With r²SCAN, we obtain for Na2O3Zn2 (space group P43212) (temperature: 100) a phonon thermal conductivity along the c axis at 100 K from r2SCAN Boltzmann transport calculations of 13.51 W/(m K).